r2SCAN+rVV10 gives the 119Sn Mössbauer effect in MnSn3Te4 (Cmmm) a mean IS (vs. CaSnO3 or SnO2) of 3.51 mm/s. r²SCAN predicts that Sc3CoCu2 (Cmmm) has a partial DOS of Sc 3d states at EF per eV and Sc atom of 0.70, a partial DOS of Co 3d states at EF per eV and Co atom of 0.26 and a partial DOS of Cu 3d states at EF per eV and Cu atom of 0.13.